{"compound": "unsupported (010) nanosheet comprising 6 cationic layers of orthorhombic Pca21-Hf0.5Zr0.5O2", "system": "polar axis c, Hf and Zr in alternate planes, 2×1 cell, bare, doped with 1 Ti for Hf per 53 Å² cell, dopants in the second cation layer", "method": "LDA on r²SCAN+rVV10 geometries", "remark": "not checked against measurements", "solution energy relative to rutile TiO2 and monoclinic HfO2 [eV per Ti]": -0.268, "doping-induced shift of the dopant-side vacuum level relative to the far-side vacuum level [eV]": -0.17}
{"compound": "slab model of the monoclinic ZrO2 (111) surface (P21/c, free-standing, 6 cation layers)", "system": "bare, doped with 1 Ti for Zr per 49 Å² cell, dopants in the middle layers", "method": "LDA on r²SCAN+rVV10 geometries", "remark": "not checked against measurements", "solution energy relative to rutile TiO2 and monoclinic ZrO2 [eV per Ti]": 0.327, "magnitude of the doping-induced change in the vacuum-level step [eV]": 0.19}